We ran PET-OMat-S (machine-learned potential) on a two-dimensional crystal of Sn2Si2S2Te5Se and found that its ΔE_mix vs. isostructural 2D SnSiSSe3 and 2D SnSiSTe3 is -1.347 meV/atom.